Computed values

When Ge4Ga4Bi4Se3S (space group P3m1) is calculated with HSE06+D3, the calculated band gap is 0.5 eV.